Calculated properties

[DFT (r2SCAN)] tetragonal In5N3As2 (I4/mmm): formation energy = 0.33 eV per atom
[DFT (r2SCAN)] SrCa2Sn4 (Immm): formation energy = -0.63 eV per atom
[MACE-MPA-0 (machine-learned potential)] Hg2PbS3 (P-3m1): formation energy = -0.14 eV per atom
[DFT (r2SCAN)] double perovskite Ba2LuRuO6, initially in the Fm-3m phase: formation energy = -2.80 eV per atom
[rMS-RPBEl] rhombohedral Ti2Pt3Rh3 (R-3m) (remark: doubtful: it includes the strain energy of another functional's geometry): formation energy = -0.86 eV per atom
[PET-OMAD-S (machine-learned potential)] rhombohedral MgCd6S3Se4 (R3m): formation energy = -0.61 eV per atom
[DFT (PBEsol)] Pb2TiSnO6 (Fm-3m): formation energy = -1.90 eV per atom
[r2SCAN+D3(BJ)] monoclinic In3GaTeSe3 (Pm), ordered Pm structure with 39% unlike-atom pairs (remark: doubtful: it includes the strain energy of another functional's geometry): formation energy = -0.57 eV per atom
[vdW-DF-C09] monoclinic Mg2Pb4I11Br (Pm) (remark: doubtful: it includes the strain energy of another functional's geometry): formation energy = -1.26 eV per atom
[hybrid DFT (HSE06)] monoclinic ScAlO3 (P21/m): formation energy = -3.44 eV per atom
[DFT (PBEsol)] monoclinic La4SeS4 (C2/m): formation energy = -2.12 eV per atom
[BEEF-vdW] Ba3SnS4 (P4/mmm): formation energy = -1.80 eV per atom
[r2SCAN+rVV10] trigonal SnVS2Se2 (P-3m1): formation energy = -0.69 eV per atom
[DFT (PBEsol)] tetragonal InAlAsSb (P4/mmm): formation energy = 0.01 eV per atom
[AM05] LaTiAl2O6 (P4/mmm) (remark: doubtful: it includes the strain energy of another functional's geometry): formation energy = -2.92 eV per atom
[SevenNet-0 (machine-learned potential)] C7Si (P-4m2): formation energy = 0.15 eV per atom
[PET-MAD-S 1.6 (machine-learned potential)] tetragonal Ca4Sb2S (I4/mmm): formation energy = -1.50 eV per atom
[PET-OMat-S (machine-learned potential)] La4PdPt3Si4 (Cc): formation energy = -1.10 eV per atom
[PET-OMat-S (machine-learned potential)] VTaCS2 (P3m1) (remark: doubtful: it includes the strain energy of another functional's geometry): formation energy = -0.85 eV per atom
[r2SCAN-L] Sc2BiSb (P-6m2) (remark: doubtful: it includes the strain energy of another functional's geometry): formation energy = -0.91 eV per atom
[DFT-LDA] RuIrNi2Cu8 (I4/mmm) (remark: doubtful: it includes the strain energy of another functional's geometry): formation energy = 0.12 eV per atom
[DFT (r2SCAN)] W4CoRhAl6 (P-3m1): formation energy = -0.32 eV per atom
[DFT (PBEsol)] ZnSn2O5 (C2/c): formation energy = -1.53 eV per atom
[DFT (PBEsol)] rhombohedral ordered PbS0.25Te0.75 (R-3m), ordered R3m structure with 12% unlike-atom pairs: formation energy = -0.40 eV per atom